Compound	System	Functional	Remark	Initial-state Zn 1s core-level binding energy shift relative to the Zn average in the defect-free film [eV]	Zn 1s binding energy shift in the initial-state approximation, relative to the same atom without the defect [eV]
low-density a-InGaZnO₄ (ρ = 4.75 g/cm³)	Zn atom (neighbours O at 1.91, 1.91 and 2.08 Å; H at 1.68 Å; nearest metal Ga at 3.12 Å; 1.68 Å from the defect) at interstitial H (charge -1; as H on metal; nearest metals Zn at 1.7 Å, In at 1.9 Å, In at 3.4 Å, Zn at 3.5 Å and Ga at 3.5 Å)	DFT (r2SCAN)	not checked against measurements; a learned potential made the glass; usually not the lowest form at this charge; includes a lasting rearrangement of the glass; without the cell's charged background, about 0.2 eV higher per unit of positive charge; with the core hole its sign may differ	-0.35	-0.42